Relaxed structures from a DFT study of interstitial C at the Σ9 (221)[1-10] symmetric tilt grain boundary in CsCl-type RuAl

They can include metastable forms and reference structures, such as a clean host or a free molecule. Learned potentials proposed many of the starting structures, and made any amorphous part.

A slab (72 Al, 1 C and 72 Ru atoms, net moment 1.9 μB), relaxed in r2SCAN with the first 21 atoms held:
145
Lattice="6.328 6.328 0 -6.328 6.328 0 0 0 36.23" pbc="T T F"
Al -2.109 6.254 15.664
Al 2.109 6.254 15.664
Al 0 12.582 15.664
Ru -4.219 7.867 16.067
Ru 0 7.867 16.067
Ru 4.219 7.867 16.067
Ru -2.109 4.2 17.331
Ru 2.109 4.2 17.331
Al -4.219 5.71 17.33
Al 0 5.71 17.33
Al 4.219 5.71 17.33
Ru 0 10.528 17.331
Al 0 2.807 17.37
Al -2.109 9.135 17.37
Al 2.109 9.135 17.37
Ru -4.219 7.859 18.601
Ru 0 7.859 18.601
Ru 4.219 7.859 18.601
Al -2.109 6.256 18.995
Al 2.109 6.256 18.995
Al 0 12.584 18.995
Ru 1.955 3.709 5.869
Ru 4.272 4.649 6.338
Ru -0.035 5.087 6.497
C -0.698 9.577 6.595
Al 2.172 6.363 6.731
Al 6.299 6.344 6.833
Al -2.266 6.413 6.773
Ru -0.034 7.817 7.118
Ru 4.226 7.699 7.235
Ru -4.315 7.795 7.174
Al -0.02 2.768 7.755
Al 2.186 9.11 7.763
Al -2.26 9.024 7.856
Ru -2.019 4.2 8.068
Ru 2.088 4.23 8.244
Ru 0.037 10.49 8.151
Al -4.19 5.577 8.656
Al 4.226 5.631 8.742
Al 0.014 5.658 8.87
Ru -2.127 6.998 9.229
Ru 2.116 7.023 9.229
Ru 0.015 0.656 9.253
Al -2.098 2.105 9.716
Al 2.095 2.1 9.741
Al -0.002 8.415 9.739
Ru 0.014 3.5 10.22
Ru -2.123 9.842 10.222
Ru 2.102 9.828 10.179
Al -2.112 4.871 10.66
Al -0.004 11.216 10.725
Al 2.105 4.933 10.771
Ru -4.213 6.312 11.162
Ru -0.015 6.335 11.239
Ru 4.222 6.33 11.2
Al 0.006 1.422 11.764
Al -2.12 7.758 11.754
Al 2.108 7.76 11.751
Ru -2.107 2.812 12.224
Ru 2.108 2.81 12.232
Ru -0.006 9.133 12.236
Al 0.001 4.186 12.691
Al -2.111 10.523 12.692
Al 2.108 10.519 12.666
Ru -2.112 5.628 13.165
Ru 2.109 5.645 13.193
Ru 0.002 11.958 13.179
Al -4.216 6.996 13.618
Al 4.225 7.008 13.635
Al -0.007 7.009 13.656
Ru 0.009 2.107 14.394
Ru -2.118 8.435 14.393
Ru 2.116 8.438 14.397
Al -2.104 3.61 14.669
Al 2.11 3.613 14.674
Al -0.002 9.935 14.675
Ru -4.218 4.894 15.135
Ru -0.001 4.895 15.143
Ru 4.22 4.897 15.142
Ru -4.219 4.891 19.518
Ru 0 4.89 19.519
Ru 4.218 4.891 19.518
Al -2.11 3.608 19.982
Al 2.109 3.607 19.982
Al -0.001 9.935 19.982
Ru 0 2.098 20.279
Ru -2.11 8.425 20.279
Ru 2.108 8.426 20.277
Al -4.22 6.988 21.03
Al -0.001 6.989 21.029
Al 4.218 6.989 21.029
Ru -2.11 5.624 21.489
Ru 2.108 5.624 21.489
Ru -0.001 11.952 21.489
Al -0.001 4.188 21.976
Al -2.11 10.516 21.975
Al 2.108 10.516 21.975
Ru -2.11 2.798 22.42
Ru 2.109 2.798 22.42
Ru 0 9.126 22.42
Al -0.001 1.427 22.899
Al -2.11 7.755 22.899
Al 2.108 7.755 22.899
Ru -4.22 6.322 23.477
Ru -0.001 6.322 23.477
Ru 4.217 6.322 23.477
Al -2.11 4.882 23.955
Al 2.109 4.882 23.954
Al -0.001 11.21 23.955
Ru 0 3.507 24.443
Ru -2.11 9.835 24.443
Ru 2.109 9.835 24.443
Al -2.11 2.123 24.914
Al 2.109 2.123 24.914
Al 0 8.451 24.914
Ru 0 0.68 25.411
Ru -2.109 7.008 25.411
Ru 2.109 7.008 25.411
Al -4.219 5.586 25.973
Al 0 5.586 25.973
Al 4.218 5.586 25.973
Ru -2.11 4.217 26.448
Ru 2.109 4.217 26.447
Ru -0.001 10.545 26.448
Al -0.001 2.788 26.903
Al -2.11 9.116 26.903
Al 2.108 9.116 26.904
Ru -4.219 7.711 27.359
Ru -0.001 7.711 27.359
Ru 4.218 7.711 27.359
Al -0.001 0.001 27.902
Al -2.11 6.329 27.902
Al 2.108 6.329 27.901
Ru -4.22 4.895 28.494
Ru -0.001 4.895 28.494
Ru 4.217 4.895 28.494
Al -2.11 3.473 28.87
Al 2.109 3.473 28.87
Al -0.001 9.801 28.87
Ru 0 2.109 29.372
Ru -2.11 8.437 29.372
Ru 2.109 8.437 29.372
Al -4.22 7.091 29.735
Al -0.001 7.091 29.735
Al 4.218 7.091 29.735

A slab (72 Al and 72 Ru atoms, net moment 3.5 μB), relaxed in r2SCAN with the first 21 atoms held:
144
Lattice="6.328 6.328 0 -6.328 6.328 0 0 0 36.23" pbc="T T F"
Al -2.109 6.254 15.664
Al 2.109 6.254 15.664
Al 0 12.582 15.664
Ru -4.219 7.867 16.067
Ru 0 7.867 16.067
Ru 4.219 7.867 16.067
Ru -2.109 4.2 17.331
Ru 2.109 4.2 17.331
Al -4.219 5.71 17.33
Al 0 5.71 17.33
Al 4.219 5.71 17.33
Ru 0 10.528 17.331
Al 0 2.807 17.37
Al -2.109 9.135 17.37
Al 2.109 9.135 17.37
Ru -4.219 7.859 18.601
Ru 0 7.859 18.601
Ru 4.219 7.859 18.601
Al -2.109 6.256 18.995
Al 2.109 6.256 18.995
Al 0 12.584 18.995
Ru 2.112 3.725 5.897
Ru 0.012 4.989 6.464
Ru 4.205 4.991 6.465
Al -6.237 6.377 6.823
Al -2.202 6.375 6.823
Al 2.108 6.377 6.781
Ru -4.22 7.825 7.202
Ru 0.004 7.672 7.258
Ru 4.212 7.672 7.26
Al 0.005 2.748 7.737
Al -2.116 9.075 7.737
Al 2.107 9.136 7.727
Ru -2.033 4.153 8.08
Ru -0.081 10.482 8.08
Ru 2.108 4.24 8.274
Al -4.22 5.549 8.634
Al -0.003 5.655 8.845
Al 4.219 5.656 8.847
Ru 0.031 0.679 9.252
Ru -2.141 7.007 9.252
Ru 2.108 7.027 9.266
Al 2.109 2.113 9.739
Al -0.01 8.425 9.738
Al 4.227 8.424 9.739
Ru 0.015 3.501 10.215
Ru -2.126 9.829 10.215
Ru 2.109 9.83 10.176
Al -2.11 4.872 10.658
Al 0 11.2 10.657
Al 2.109 4.928 10.786
Ru -4.219 6.309 11.149
Ru -0.013 6.33 11.236
Ru 4.232 6.33 11.238
Al 0.008 1.43 11.765
Al -2.118 7.757 11.764
Al 2.109 7.764 11.763
Ru -2.108 2.812 12.229
Ru 2.109 2.805 12.237
Ru -0.003 9.141 12.229
Al 0.001 4.184 12.691
Al -2.112 10.512 12.692
Al 2.108 10.521 12.662
Ru -2.114 5.626 13.164
Ru 2.108 5.644 13.195
Ru 0.002 11.954 13.163
Al -4.219 6.992 13.617
Al -0.008 7.013 13.652
Al 4.225 7.012 13.653
Ru 0.009 2.106 14.392
Ru -2.118 8.433 14.392
Ru 2.11 8.44 14.399
Al -2.105 3.609 14.673
Al 2.11 3.613 14.678
Al -0.004 9.937 14.673
Ru -4.218 4.895 15.134
Ru -0.002 4.897 15.141
Ru 4.221 4.896 15.142
Ru -4.219 4.891 19.518
Ru 0 4.89 19.518
Ru 4.218 4.89 19.518
Al -2.109 3.608 19.982
Al 2.109 3.607 19.982
Al 0 9.936 19.982
Ru 0 2.097 20.279
Ru -2.11 8.425 20.279
Ru 2.109 8.426 20.277
Al -4.219 6.988 21.03
Al -0.001 6.988 21.029
Al 4.218 6.989 21.029
Ru -2.11 5.624 21.489
Ru 2.109 5.624 21.489
Ru -0.001 11.952 21.489
Al 0 4.188 21.976
Al -2.11 10.516 21.975
Al 2.109 10.516 21.975
Ru -2.11 2.798 22.42
Ru 2.109 2.798 22.42
Ru 0 9.126 22.42
Al 0 1.427 22.899
Al -2.11 7.755 22.899
Al 2.109 7.755 22.899
Ru -4.219 6.322 23.477
Ru -0.001 6.322 23.477
Ru 4.218 6.322 23.477
Al -2.11 4.882 23.955
Al 2.109 4.882 23.954
Al 0 11.21 23.954
Ru 0 3.507 24.443
Ru -2.109 9.835 24.443
Ru 2.109 9.835 24.443
Al -2.109 2.123 24.914
Al 2.109 2.123 24.914
Al 0 8.451 24.914
Ru 0 0.68 25.411
Ru -2.109 7.008 25.411
Ru 2.11 7.008 25.411
Al -4.219 5.586 25.973
Al 0 5.586 25.973
Al 4.219 5.586 25.972
Ru -2.11 4.217 26.448
Ru 2.109 4.217 26.447
Ru 0 10.545 26.448
Al 0 2.788 26.903
Al -2.11 9.116 26.903
Al 2.109 9.116 26.904
Ru -4.219 7.711 27.359
Ru 0 7.711 27.359
Ru 4.218 7.711 27.359
Al -0.001 0.001 27.902
Al -2.11 6.329 27.902
Al 2.109 6.329 27.901
Ru -4.219 4.895 28.494
Ru -0.001 4.895 28.494
Ru 4.218 4.895 28.494
Al -2.109 3.473 28.87
Al 2.109 3.473 28.87
Al 0 9.801 28.87
Ru 0 2.109 29.372
Ru -2.109 8.437 29.372
Ru 2.109 8.437 29.372
Al -4.219 7.091 29.735
Al -0.001 7.091 29.735
Al 4.218 7.091 29.735

A slab (72 Al and 72 Ru atoms, net moment 8.3 μB), relaxed in r2SCAN with the first 21 atoms held:
144
Lattice="6.328 6.328 0 -6.328 6.328 0 0 0 36.23" pbc="T T F"
Al -2.109 6.254 15.664
Al 2.109 6.254 15.664
Al 0 12.582 15.664
Ru -4.219 7.867 16.067
Ru 0 7.867 16.067
Ru 4.219 7.867 16.067
Ru -2.109 4.2 17.331
Ru 2.109 4.2 17.331
Al -4.219 5.71 17.33
Al 0 5.71 17.33
Al 4.219 5.71 17.33
Ru 0 10.528 17.331
Al 0 2.807 17.37
Al -2.109 9.135 17.37
Al 2.109 9.135 17.37
Ru -4.219 7.859 18.601
Ru 0 7.859 18.601
Ru 4.219 7.859 18.601
Al -2.109 6.256 18.995
Al 2.109 6.256 18.995
Al 0 12.584 18.995
Ru -4.219 4.966 6.488
Ru 0.003 4.963 6.489
Ru 4.222 4.965 6.489
Al 0.001 0.102 6.806
Al -2.108 6.427 6.809
Al 2.111 6.428 6.81
Ru -4.217 7.696 7.259
Ru 0.002 7.696 7.257
Ru 4.219 7.697 7.258
Al 0 2.717 7.773
Al -2.108 9.046 7.772
Al 2.109 9.047 7.772
Ru -2.108 4.195 8.024
Ru 2.109 4.195 8.023
Ru 0 10.526 8.024
Al -4.217 5.647 8.838
Al 0.001 5.649 8.838
Al 4.219 5.648 8.838
Ru 0.001 0.682 9.279
Ru -2.108 7.01 9.278
Ru 2.111 7.01 9.279
Al -2.108 2.108 9.739
Al -4.218 8.435 9.74
Al 0.001 8.436 9.738
Ru 0.001 3.493 10.201
Ru -2.108 9.821 10.201
Ru 2.111 9.821 10.201
Al -2.108 4.872 10.67
Al 2.11 4.872 10.67
Al 0.001 11.2 10.669
Ru -4.217 6.317 11.229
Ru 0.002 6.318 11.229
Ru 4.221 6.317 11.228
Al 0.002 1.434 11.774
Al -2.108 7.762 11.774
Al 2.111 7.762 11.774
Ru -2.108 2.811 12.232
Ru 2.11 2.811 12.232
Ru 0.001 9.139 12.232
Al 0.001 4.179 12.684
Al -2.109 10.507 12.684
Al 2.11 10.507 12.684
Ru -2.109 5.63 13.167
Ru 2.109 5.63 13.167
Ru 0 11.958 13.167
Al -4.218 7.008 13.649
Al 0.001 7.008 13.649
Al 4.219 7.008 13.649
Ru 0.001 2.109 14.4
Ru -2.108 8.437 14.4
Ru 2.111 8.437 14.4
Al -2.108 3.612 14.674
Al 2.111 3.612 14.674
Al 0.001 9.94 14.673
Ru -4.218 4.896 15.14
Ru 0.001 4.896 15.14
Ru 4.219 4.896 15.141
Ru -4.219 4.89 19.518
Ru 0 4.89 19.518
Ru 4.218 4.89 19.518
Al -2.109 3.607 19.982
Al 2.109 3.607 19.982
Al 0 9.935 19.982
Ru 0 2.097 20.279
Ru -2.11 8.425 20.278
Ru 2.109 8.425 20.278
Al -4.219 6.988 21.029
Al -0.001 6.988 21.029
Al 4.218 6.988 21.029
Ru -2.11 5.624 21.489
Ru 2.109 5.623 21.489
Ru -0.001 11.951 21.489
Al 0 4.188 21.975
Al -2.11 10.516 21.975
Al 2.109 10.516 21.975
Ru -2.11 2.798 22.42
Ru 2.109 2.798 22.42
Ru 0 9.126 22.42
Al 0 1.427 22.899
Al -2.11 7.755 22.899
Al 2.109 7.755 22.899
Ru -4.219 6.321 23.477
Ru -0.001 6.321 23.477
Ru 4.218 6.321 23.477
Al -2.11 4.882 23.955
Al 2.109 4.882 23.955
Al 0 11.21 23.955
Ru 0 3.507 24.443
Ru -2.109 9.835 24.443
Ru 2.109 9.834 24.443
Al -2.109 2.122 24.914
Al 2.109 2.122 24.914
Al 0 8.45 24.914
Ru 0 0.68 25.411
Ru -2.109 7.008 25.411
Ru 2.11 7.008 25.411
Al -4.219 5.586 25.973
Al 0 5.586 25.973
Al 4.219 5.586 25.973
Ru -2.11 4.216 26.447
Ru 2.109 4.216 26.447
Ru 0 10.544 26.447
Al 0 2.788 26.903
Al -2.11 9.115 26.903
Al 2.109 9.115 26.903
Ru -4.219 7.711 27.359
Ru 0 7.711 27.359
Ru 4.218 7.711 27.359
Al -0.001 0 27.901
Al -2.11 6.328 27.901
Al 2.109 6.328 27.901
Ru -4.219 4.894 28.494
Ru -0.001 4.895 28.494
Ru 4.218 4.894 28.494
Al -2.109 3.473 28.87
Al 2.109 3.473 28.87
Al 0 9.801 28.87
Ru 0 2.109 29.372
Ru -2.109 8.437 29.372
Ru 2.109 8.437 29.372
Al -4.219 7.091 29.735
Al -0.001 7.091 29.735
Al 4.218 7.091 29.735
